Computed values

1. m-ZrO$_{2}$, Al$_{\mathrm{Zr}}$-H$_{\mathrm{i}}$ complex, charge -1, spin 1/2, about C1 symmetry, nucleus: Zr with 7 O at 2.07 to 2.32 Å, 3.32 Å from the atom with the most spin: PBEsol on HSE06 geometries (remark: hardly checked against measurements for such a metal; this charge is never the stable one; the orbital term is left out, and may be large; the isotropic part lacks core polarization) Zr-91 spin-dipolar hyperfine constant A$_{dip}$ (A∥ = A$_{iso}$ + 2A_dip) -2.40 MHz